[r2SCAN] KCoCl₃ (P6₃/mmc), (101̄0) face, 5.9 Å film: highest spin moment of any atom = 2.630 μ_B